First-principles data

formula	symmetry	system	functional	result
ordered AlSb0.75As0.25	P-43m, no. 215	point defect Cl_i, an ordered alloy	r²SCAN+rVV10	Bader charge of the Cl atom (defect charge +1) -0.73 e; Bader charge of the Cl atom (defect charge -1) -1.04 e
luzonite Ga3AlAs4	P-43m	Cl on As's site, an ordered alloy	r2SCAN meta-GGA	Bader charge of the Cl atom (defect charge +2) -0.79 e; Bader charge of the Cl atom (defect charge 0) -0.84 e